{"compound": "gas-phase dissociation Mo(allyl)3⁺ → Mo(allyl)2 + allyl⁺", "method": "ωB97M-V//ωB97X-D3(BJ)", "remark": "not checked against measurements; a ground state's spin is unsure", "ΔE of dissociation at 0 K [eV]": 4.32}
{"compound": "reaction In(NCO)2⁺(g) → In(NCO)⁺(g) + NCO(g)", "method": "ωB97M-V//ωB97X-D3(BJ)", "remark": "not checked against measurements", "ΔE of dissociation at 0 K [eV]": 2.92}
{"compound": "bond cleavage in gaseous ReBr3⁻ yielding ReBr2⁻ and a neutral Br atom", "method": "ωB97M-V//ωB97X-D3(BJ)", "remark": "not checked against measurements", "ΔE of dissociation at 0 K [eV]": 2.87}
{"compound": "gas-phase fragmentation of CH3Cl⁺ to H⁺ and neutral CH2Cl", "method": "ωB97M-V//ωB97X-D3(BJ)", "remark": "not checked against measurements", "ΔE of dissociation at 0 K [eV]": 6.54}
{"compound": "loss of neutral PF3 from RhH(PF3)4⁻ to form RhH(PF3)3⁻ in the gas phase", "method": "ωB97M-V//ωB97X-D3(BJ)", "remark": "not checked against measurements", "ΔE of dissociation at 0 K [eV]": 0.36}
{"compound": "bond cleavage in gaseous SiHF2Cl⁻ yielding SiF2Cl⁻ and a neutral H atom", "method": "ωB97M-V//ωB97X-D3(BJ)", "remark": "not checked against measurements; the ion is at best metastable", "ΔE of dissociation at 0 K [eV]": 1.20}
{"compound": "the gas-phase dissociation FeCpEt(CO)⁺ → FeCpEt⁺ + CO", "method": "ωB97M-V//ωB97X-D3(BJ)", "remark": "not checked against measurements; a ground state's spin is unsure; a structure keeps a stray imaginary mode", "ΔE of dissociation at 0 K [eV]": 1.29}
{"compound": "gas-phase dissociation GeMe3Br⁻ (in loosely held pieces) → GeMe2Br⁻ + CH3", "method": "ωB97M-V//ωB97X-D3(BJ)", "remark": "not checked against measurements; the ion is at best metastable; a dipole-bound anion wouldn't show in this basis", "ΔE of dissociation at 0 K [eV]": 1.08}
{"compound": "the gas-phase dissociation IrBr⁻ → Ir + Br⁻", "method": "ωB97M-V//ωB97X-D3(BJ)", "remark": "not checked against measurements; includes a large, rough spin-orbit shift; a ground state's spin is unsure", "ΔE of dissociation at 0 K [eV]": 1.65}
{"compound": "the gas-phase dissociation Si(SiH3)Cl3⁻ → Si(SiH3)Cl2⁻ + Cl", "method": "ωB97M-V//ωB97X-D3(BJ)", "remark": "not checked against measurements", "ΔE of dissociation at 0 K [eV]": 2.68}
{"compound": "reaction TaF3Cl2⁺(g) → TaF3Cl⁺(g) + Cl(g)", "method": "ωB97M-V//ωB97X-D3(BJ)", "remark": "not checked against measurements", "ΔE of dissociation at 0 K [eV]": 0.70}
{"compound": "the gas-phase dissociation ZnEt(OSiMe3)⁻ → ZnEt + OSiMe3⁻", "method": "ωB97M-V//ωB97X-D3(BJ)", "remark": "not checked against measurements; the ion is at best metastable", "ΔE of dissociation at 0 K [eV]": 1.63}